DFT results

amorphous InGaZnO4, O atom (bonded to 2 In and 1 Zn at 1.95 to 2.08 Å), defect-free, melt-quenched sample 7
functional: r2SCAN with semicore states
remark: such values missed their lab check; a learned potential made the glass
C_Q (e²qQ/h) of ¹⁷O: 4.74 MHz